DFT results

compound	symmetry	system	functional	remark	result
Sr3Pb5O8	I4mm, tetragonal	-	PBEsol	-	strong-absorption onset (α = 10 μm⁻¹) 2.275 eV; optical reflectance for 589 nm light 28.38 %; RI at 589 nm 3.277; 589 nm extinction coefficient 0.097; RI at 193 nm 1.565; 193 nm extinction coefficient 1.527
HfSn3S6Se2	P3m1	-	rev-vdW-DF2	-	strong-absorption onset (α = 10 μm⁻¹) 1.900 eV; optical reflectance for 589 nm light 35.13 %; RI at 589 nm 3.782; 589 nm extinction coefficient 0.673; RI at 193 nm 1.865; 193 nm extinction coefficient 2.288
ordered Ga0.5Al0.5Se	P-6m2, hexagonal	-1% (0001) biaxial strain	DD-r²SCANH	-	strong-absorption onset (α = 10 μm⁻¹) 3.953 eV; optical reflectance for 589 nm light 20.08 %; RI at 589 nm 2.624; 589 nm extinction coefficient 0.000; RI at 193 nm 2.692; 193 nm extinction coefficient 2.196
InNbP2O8	C2/m, monoclinic	external pressure of 6 GPa	Hartree-Fock	-	strong-absorption onset (α = 10 μm⁻¹) 7.959 eV; optical reflectance for 589 nm light 6.931 %; RI at 589 nm 1.715; 589 nm extinction coefficient 0.000; RI at 193 nm 1.905; 193 nm extinction coefficient 0.000
tetrafluorogermane	I-43m, cubic	-	rev-vdW-DF2	-	strong-absorption onset (α = 10 μm⁻¹) 5.780 eV; optical reflectance for 589 nm light 3.378 %; RI at 589 nm 1.450; 589 nm extinction coefficient 0.000; RI at 193 nm 1.685; 193 nm extinction coefficient 0.293
Cu2ZnSiTe4	Fmm2, orthorhombic	-	r2SCAN	-	strong-absorption onset (α = 10 μm⁻¹) 1.518 eV; optical reflectance for 589 nm light 30.87 %; RI at 589 nm 3.352; 589 nm extinction coefficient 0.675; RI at 193 nm 1.640; 193 nm extinction coefficient 2.132
BeCu2GeS4	Fmm2, orthorhombic	-	r2SCAN	-	strong-absorption onset (α = 10 μm⁻¹) 2.135 eV; optical reflectance for 589 nm light 25.93 %; RI at 589 nm 3.002; 589 nm extinction coefficient 0.442; RI at 193 nm 2.353; 193 nm extinction coefficient 1.613
BeAg2SnTe3S	P1, triclinic	-	r2SCAN	-	strong-absorption onset (α = 10 μm⁻¹) 1.482 eV; optical reflectance for 589 nm light 24.83 %; RI at 589 nm 2.597; 589 nm extinction coefficient 0.938; RI at 193 nm 1.658; 193 nm extinction coefficient 1.948
Cd4ZnO5	R3m	-	HSE06	doubtful: the result may have an error that comes from the set-up or the analysis	strong-absorption onset (α = 10 μm⁻¹) 1.502 eV
Cu2GeSSe2	Cmc2_1, orthorhombic	-	rVV10	-	strong-absorption onset (α = 10 μm⁻¹) 0.940 eV; optical reflectance for 589 nm light 34.83 %; RI at 589 nm 3.150; 589 nm extinction coefficient 1.452; RI at 193 nm 2.281; 193 nm extinction coefficient 1.832
SrCa2WN4	Pmn2_1, orthorhombic	-	HSE06	-	strong-absorption onset (α = 10 μm⁻¹) 4.392 eV; optical reflectance for 589 nm light 14.30 %; RI at 589 nm 2.216; 589 nm extinction coefficient 0.000; RI at 193 nm 2.195; 193 nm extinction coefficient 1.131
AuNCO	Pm, monoclinic	constrained to the AgNCO lattice	evGW0@r²SCAN	-	strong-absorption onset (α = 10 μm⁻¹) 1.627 eV; optical reflectance for 589 nm light 30.08 %; RI at 589 nm 3.155; 589 nm extinction coefficient 0.887; RI at 193 nm 1.732; 193 nm extinction coefficient 1.784
hafnium triselenide	P2_1/m, monoclinic	-	TASK	-	strong-absorption onset (α = 10 μm⁻¹) 2.280 eV; optical reflectance for 589 nm light 29.67 %; RI at 589 nm 3.373; 589 nm extinction coefficient 0.245; RI at 193 nm 2.289; 193 nm extinction coefficient 1.759
NaLiHfTeO6	R3	-	PBEsol	-	strong-absorption onset (α = 10 μm⁻¹) 3.821 eV; optical reflectance for 589 nm light 11.76 %; RI at 589 nm 2.044; 589 nm extinction coefficient 0.000; RI at 193 nm 2.516; 193 nm extinction coefficient 0.401
BaMg3Ge8O20	Pm, monoclinic	-	mBJ	-	strong-absorption onset (α = 10 μm⁻¹) 5.984 eV; optical reflectance for 589 nm light 7.671 %; RI at 589 nm 1.766; 589 nm extinction coefficient 0.000; RI at 193 nm 2.034; 193 nm extinction coefficient 0.215
Y2ZnSnO6	C2/m, monoclinic	external pressure of 5 GPa	r2SCAN	-	strong-absorption onset (α = 10 μm⁻¹) 5.237 eV; optical reflectance for 589 nm light 12.09 %; RI at 589 nm 2.066; 589 nm extinction coefficient 0.000; RI at 193 nm 2.774; 193 nm extinction coefficient 0.783
CsRbK2Sr4Bi4	I4mm, tetragonal	-1.6% (001) biaxial strain	PBEsol	-	strong-absorption onset (α = 10 μm⁻¹) 1.730 eV; optical reflectance for 589 nm light 36.49 %; RI at 589 nm 3.763; 589 nm extinction coefficient 1.008; RI at 193 nm 0.767; 193 nm extinction coefficient 1.180
Mg2ZrTiO6	R3, rhombohedral	+2% (11-20) biaxial strain	r2SCAN	-	strong-absorption onset (α = 10 μm⁻¹) 4.170 eV; optical reflectance for 589 nm light 13.93 %; RI at 589 nm 2.191; 589 nm extinction coefficient 0.000; RI at 193 nm 2.287; 193 nm extinction coefficient 1.146
Sr2Y2O5	P4/mmm, tetragonal	-	r2SCAN	-	strong-absorption onset (α = 10 μm⁻¹) 4.658 eV; optical reflectance for 589 nm light 11.17 %; RI at 589 nm 2.004; 589 nm extinction coefficient 0.000; RI at 193 nm 2.130; 193 nm extinction coefficient 1.149
BaAgAlF6	P312	at 3 GPa	PBEsol	-	strong-absorption onset (α = 10 μm⁻¹) 6.325 eV; optical reflectance for 589 nm light 4.706 %; RI at 589 nm 1.554; 589 nm extinction coefficient 0.000; RI at 193 nm 1.891; 193 nm extinction coefficient 0.206
Sb2SO6	Ccce, orthorhombic	constrained to the Sb2SeO6 lattice	PBEsol	-	strong-absorption onset (α = 10 μm⁻¹) 2.948 eV; optical reflectance for 589 nm light 21.77 %; RI at 589 nm 2.749; 589 nm extinction coefficient 0.006; RI at 193 nm 1.754; 193 nm extinction coefficient 1.814
CsClF6	R-3, rhombohedral	-	r2SCAN	-	strong-absorption onset (α = 10 μm⁻¹) 3.571 eV; optical reflectance for 589 nm light 10.52 %; RI at 589 nm 1.960; 589 nm extinction coefficient 0.000
Mg2Zn2SSe2Te	Amm2, orthorhombic	-	HSE06	-	strong-absorption onset (α = 10 μm⁻¹) 3.989 eV; optical reflectance for 589 nm light 16.82 %; RI at 589 nm 2.391; 589 nm extinction coefficient 0.010; RI at 193 nm 2.605; 193 nm extinction coefficient 1.880
Li2SrGeSe4	I-42m, tetragonal	external pressure of 2 GPa	GAM	-	strong-absorption onset (α = 10 μm⁻¹) 3.049 eV; optical reflectance for 589 nm light 22.12 %; RI at 589 nm 2.776; 589 nm extinction coefficient 0.011; RI at 193 nm 2.029; 193 nm extinction coefficient 2.011
SrTaNO2	Pmc2_1, orthorhombic	-	TASK	-	strong-absorption onset (α = 10 μm⁻¹) 3.625 eV; optical reflectance for 589 nm light 17.83 %; RI at 589 nm 2.461; 589 nm extinction coefficient 0.008; RI at 193 nm 2.270; 193 nm extinction coefficient 1.048
Mg2Sn2STe3	P4mm	-	HSE06	-	strong-absorption onset (α = 10 μm⁻¹) 1.119 eV; optical reflectance for 589 nm light 37.58 %; RI at 589 nm 3.396; RI at 193 nm 1.488; 193 nm extinction coefficient 2.163
RbKCdO2	I4mm, tetragonal	-	r²SCANh	-	strong-absorption onset (α = 10 μm⁻¹) 3.902 eV; optical reflectance for 589 nm light 9.176 %; RI at 589 nm 1.869; 589 nm extinction coefficient 0.000; RI at 193 nm 1.385; 193 nm extinction coefficient 1.341
Pb2SnHf3O9	Cmmm, orthorhombic	constrained to the Pb2SnTi3O9 lattice	GW (G₀W₀@r²SCAN)	-	strong-absorption onset (α = 10 μm⁻¹) 3.894 eV; optical reflectance for 589 nm light 19.38 %; RI at 589 nm 2.573; 589 nm extinction coefficient 0.000; RI at 193 nm 2.531; 193 nm extinction coefficient 1.446
Pb3Cl2Br4	P-3m1, trigonal	constrained to the Sn3Cl2Br4 lattice	HSE12s	-	strong-absorption onset (α = 10 μm⁻¹) 4.478 eV; optical reflectance for 589 nm light 14.85 %; RI at 589 nm 2.254; 589 nm extinction coefficient 0.000; RI at 193 nm 2.259; 193 nm extinction coefficient 2.348
diphosphorus trisulfide	Pnma, orthorhombic	-	CAM-B3LYP	-	strong-absorption onset (α = 10 μm⁻¹) 4.091 eV; RI at 193 nm 3.745; 193 nm extinction coefficient 3.227
BeHg2Te3	Cmc21	-	r2SCAN	-	strong-absorption onset (α = 10 μm⁻¹) 1.966 eV; optical reflectance for 589 nm light 38.31 %; RI at 589 nm 4.129; RI at 193 nm 1.535; 193 nm extinction coefficient 2.250
KBaHgSb	P4_2/mmc, tetragonal	-	PBEsol	-	strong-absorption onset (α = 10 μm⁻¹) 0.968 eV; optical reflectance for 589 nm light 55.40 %; RI at 589 nm 3.200; RI at 193 nm 0.959; 193 nm extinction coefficient 1.509